First-principles data

ZnPbMg$_{2}$S$_{4}$ (Pm, monoclinic) | DFT-PBEsol (remark: doubtful) | hole mass (harmonic mean over directions) 0.568 m_e